Calculated properties

compound  space group  method  remark  energy of mixing ΔE_mix (reference states: Fe₃Co₂Ni and Fe₃Co₂Pd, both in space group Cmmm) [meV/atom]
monoclinic Fe₆Co₄NiPd  C2/m, #12  DFT (PBEsol)  doubtful: the cell and its end members may not have kept one structure  9.602